Task: estimate the DFT-PBE result for a (010)-oriented orthorhombic AgW₂ surface (Fmmm, No. 69) (8.9-Å-thick slab).
Answer: D(E) averaged from about 0.2 eV below to about 0.2 eV above E_F 0.713 states/eV per atom

Q: What does DFT-PBEsol give for Th2Cu (I4/mcm)?
A: The D(E) averaged from about 0.2 eV below to about 0.2 eV above E_F is 1.113 states/eV per atom.

Q: What does DFT-PBE give for the (111) surface of Li3As (Pm-3m) (11.4 Å film)?
A: The D(E) averaged from about 0.2 eV below to about 0.2 eV above E_F is 0.428 states/eV per atom.

Q: What does r²SCAN+rVV10 give for a (110)-oriented tetragonal NbTa₂C₂Si surface (I4mm, No. 107) (6.6-Å-thick slab)?
A: The D(E) averaged from about 0.2 eV below to about 0.2 eV above E_F is 0.473 states/eV per atom.

Task: estimate the DFT-r2SCAN result for a (100)-oriented monoclinic ordered Ga₀.₅Al₀.₅ surface (C2/m, No. 12) (18.9-Å-thick slab) (remark: doubtful: the k-mesh, or the interpolation on it, may be too coarse).
Answer: D(E) averaged from about 0.2 eV below to about 0.2 eV above E_F 0.345 states/eV per atom

Task: estimate the DFT (LDA) result for a freestanding sheet of tetragonal ordered NiS₀.₅Se₀.₅ (P4mm, No. 99) (N = 5 layers).
Answer: D(E) averaged from about 0.2 eV below to about 0.2 eV above E_F 1.200 states/eV per atom

Q: What does DFT-PBE give for a (001)-oriented titanium(III) nitride surface (8.5-Å-thick slab)?
A: The D(E) averaged from about 0.2 eV below to about 0.2 eV above E_F is 0.574 states/eV per atom.

Q: What does AM05 give for a (100)-oriented rutile tungsten(IV) oxide surface (P4₂/mnm, No. 136) (10.0-Å-thick slab)?
A: The D(E) averaged from about 0.2 eV below to about 0.2 eV above E_F is 0.320 states/eV per atom.

Q: What does DFT-r2SCAN give for CuPt-type GaAs₀.₅Sb₀.₅ (remark: doubtful)?
A: The D(E) averaged from about 0.2 eV below to about 0.2 eV above E_F is 0.013 states/eV per atom.

Task: estimate the DFT (LDA) result for a freestanding sheet of rhombohedral TiPbTe₃ (R3m, No. 160) (N = 2 layers).
Answer: D(E) averaged from about 0.2 eV below to about 0.2 eV above E_F 0.586 states/eV per atom

Q: What does DFT (LDA) give for a (001)-oriented monoclinic Ni₄Pd surface (C2/m, No. 12) (10.6-Å-thick slab)?
A: The D(E) averaged from about 0.2 eV below to about 0.2 eV above E_F is 1.877 states/eV per atom, the spin polarization around the Fermi energy is -80.80 % and the largest on-site spin moment is 0.768 μB.

Q: What does DFT-PBEsol give for CaF2-type nickel disilicide?
A: The D(E) averaged from about 0.2 eV below to about 0.2 eV above E_F is 0.293 states/eV per atom and the Fermi velocity averaged over the Fermi surface is 6.608 10⁵ m/s.